DFT results

Q: What does DFT-r2SCAN give for a (101)-oriented Ba₂PtAu₂ surface (Cmce, No. 64)?
A: The work function is 2.53 eV.

Task: estimate the DFT-HSE06 result for Y₂Ti₃O₇S₂ (Amm2, No. 38).
Answer: magnetization M 0.00 μB/atom